DFT results

crystal; space group; method; calculated VBM–CBM gap [eV]
KScHf2O6; Amm2; DFT-r2SCAN; 3.92